DFT results

MACE-MPA-0+D3(BJ) (machine-learned potential) run on Mg2BaPNO8 in P3, No. 143 (remark: doubtful: the cell and its end members may not have kept one structure) finished: excess enthalpy over a mechanical mixture of P-3 BaMg2P2O8 and P-3 BaMg2N2O8 = 15.15 meV/atom